Simulation summary

Crystal & Space group & Case & experimental value & Theory & Result \\
\hline
beta-germanium(IV) nitride & - & +2% biaxial strain in the (0001) plane & - & PBE & average volume per atom 13.1 Å^3/atom \\
CdZnSeTe & P3m1 & - & - & PBEsol & crystal density 5.681 g/cm^3; mean NN distance 2.540 Å; a 4.292 Å; c-axis lattice parameter 7.040 Å; ⟨d_NN⟩ (Cd site, 4-fold coordination) 2.681 Å \\
ZrN (zirconium mononitride) & Fm-3m & on the lattice of TiN & unstrained ZrN (NaCl type, Fm-3m): shear modulus 159 GPa; unstrained ZrN (fcc, Fm-3m): Young's modulus 510 GPa & PBE & electronic DOS in a window of about ±0.2 eV centered on the Fermi energy 0.264 states/eV per atom; Fermi velocity averaged over the Fermi surface 12.01 10⁵ m/s; G_VRH 247.3 GPa; Hill-averaged Young's modulus 654.9 GPa; stiffness matrix element C11 1388 GPa; stiffness matrix element C12 234.9 GPa \\
Sr3HfMn2O9 & P4mm & -2.25% biaxial strain in the (001) plane, other dimensions held & - & LDA & electronic DOS in a window of about ±0.4 eV centered on the Fermi energy 0.317 states/eV per atom; largest local spin magnetic moment μ_spin 2.550 μB \\